Formula	System	Functional	Remark	Initial-state In 1s core-level binding energy shift relative to the In average in the defect-free film [eV]	Initial-state In 1s core-level shift (CLS) from the same atom's binding energy in the pristine structure [eV]
amorphous form of InGaZnO4	In atom (with a share of the trapped electrons; neighbours O at 2.12, 2.16, 2.29 and 2.34 Å; nearest metal In at 2.75 Å; 3.36 Å from the defect) at interstitial H (charge -1; as a hydroxyl; nearest metals Zn at 2.4 Å, Ga at 2.4 Å, Zn at 2.5 Å, In at 2.7 Å and In at 2.8 Å)	DFT (r2SCAN)	not checked against measurements; a learned potential made the glass; metals trap two of the electrons, and in HSE06 such forms are almost never as stable as charge +1; without the cell's charged background, about 0.2 eV higher per unit of positive charge; with the core hole its sign may differ	0.11	0.29